DFT results

formula; space group; system; method; electronic permittivity, as AMSET was given it
Bi₂Te₂Se; R-3m; temperature: 600, bands: hse06, carriers: holes, doping: 19; perturbation theory (r2SCAN); 19.8
cadmium silicon phosphide chalcopyrite; -; temperature: 300, bands: hse06, carriers: holes, doping: 19; perturbation theory (r2SCAN); 9.6
SrNb₈O₁₄; Pbam; -; perturbation theory (r2SCAN); 11.0
Pb₂Bi₂Te₄S; P-3m1; -; perturbation theory (r2SCAN); 20.8
K2HgSnSe4; I-42m; -; perturbation theory (r2SCAN); 5.9
Mg3In2Se6; R3; -; perturbation theory (r2SCAN); 5.3
Pb₂Ti₄O₉F₂; C2/m; -; perturbation theory (r2SCAN+U); 5.3
half-Heusler TaFeSb; F-43m; -; perturbation theory (r2SCAN); 19.4
cubic antiperovskite Mg₃AsN; -; -; perturbation theory (r2SCAN); 8.6
Bi₄CdSe₇; P2₁/m; temperature: 900, bands: hse06, carriers: electrons, doping: 19; perturbation theory (r2SCAN); 14.6
CdGaPS; R3m; -; perturbation theory (r2SCAN); 7.4
LiHgI₃; Cmc2₁; -; perturbation theory (r2SCAN); 4.7
beryllium telluride (BeTe); F-43m; -; perturbation theory (r2SCAN); 6.9
Mg₄ZnSe₅; I-4; temperature: 600, bands: hse06, carriers: electrons, doping: 19; perturbation theory (r2SCAN); 4.6
Sr5As3Cl; P63/mcm; -; perturbation theory (r2SCAN); 7.7
AgZn₂AlTe₄; I-42m; -; perturbation theory (r2SCAN); 7.8